First-principles data

ordered Al0.75Ga0.25H3 (space group R-3m) by SCAN → calculated lowest direct bandgap 3.738 eV